Computed values

With LDA, we obtain for Mn₂FePb₃ (Cmmm) a softest optical mode frequency at q = 0 (negative if unstable) of 70.56 cm-1.